Calculated properties

According to DFT-PBE, As1 Li1 O6 Zr2 (space group P4/mmm) has a mean atomic volume of 13.8 Å³ per atom. According to DFT-PBE, Co3 Fe1 Se8 (space group R-3) has a mean atomic volume of 16.6 Å³ per atom.